Calculated properties

monoclinic HfO2 in P21/c, La on Hf's site next to a vacancy of O, charge 0, spin 1/2, on the O site with 3 Hf at a mean 2.08 Å, about C1 symmetry, nucleus: Hf with 7 O at 2.03 to 2.26 Å, 3.52 Å from the atom with the most spin | r2SCAN on HSE06 geometries | Voronoi spin population of the atom 0.006 electrons
beta-silicon nitride in P6$_3$/m, hydrogen interstitial defect, charge 0, spin 1/2, about C3h symmetry, nucleus: Si with 4 N at 1.73 to 1.74 Å, 2.68 Å from the atom with the most spin, mean of 3 alike | hybrid DFT (HSE06) (remark: this charge is never the stable one) | Voronoi spin population of the atom -0.001 electrons | integrated p spin density inside the atomic PAW sphere -0.001 electrons | integrated d spin density inside the atomic PAW sphere -0.001 electrons
silicon-I, defect pair of nitrogen on a lattice site and a monovacancy, charge 0, spin 1/2, about Cs symmetry, nucleus: Si with 4 Si at 2.36 Å, 3.8 Å from the atom with the most spin | DD-PBE0 on HSE06 geometries | Voronoi spin population of the atom 0.037 electrons
3C-SiC in F-43m, vacancy of Si, 3C polytype, charge -1, spin 3/2, about Td symmetry, nucleus: Si with 4 C at 1.88 to 1.89 Å, 3.58 Å from the atom with the most spin, mean of 6 alike | r2SCAN on HSE06 geometries | Voronoi spin population of the atom 0.000 electrons
HZO in Pc, hydrogen interstitial defect, polar orthorhombic phase, Hf and Zr in alternate (001) planes, charge 0, spin 1/2, about C1 symmetry, nucleus: Zr with 7 O at 2.05 to 2.25 Å, 3.53 Å from the atom with the most spin | DD-PBE0 on HSE06 geometries (remark: this charge is never the stable one) | Voronoi spin population of the atom 0.018 electrons
diamond-cubic germanium, defect pair of a monovacancy and a monovacancy, at the measured lattice, charge -3, spin 1/2, about C1 symmetry, nucleus: Ge with 4 Ge at 2.45 to 2.52 Å, 2.52 Å from the atom with the most spin | PBEsol on HSE06 geometries (remark: probably depends on the cell's size; sensitive to the k-mesh) | Voronoi spin population of the atom 0.025 electrons
α-quartz silicon dioxide, defect pair of a silicon monovacancy and a lithium interstitial defect, charge -2, spin 1/2, about C1 symmetry, nucleus: Si with 4 O at 1.61 to 1.62 Å, 4.21 Å from the atom with the most spin | PBEsol on HSE06 geometries (remark: HSE06, which gave the structure, may spread the hole too far) | Voronoi spin population of the atom 0.002 electrons
zinc-blende SiGe in F$\bar{4}$3m, germanium monovacancy, an ordered alloy, charge -2, spin 1, about D2d symmetry, nucleus: Ge with 4 Si at 2.40 to 2.41 Å, 6.26 Å from the atom with the most spin, mean of 8 alike | hybrid DFT (HSE06) (remark: a lower, rearranged state exists; the state is in doubt) | Voronoi spin population of the atom 0.006 electrons | integrated p spin density inside the atomic PAW sphere 0.003 electrons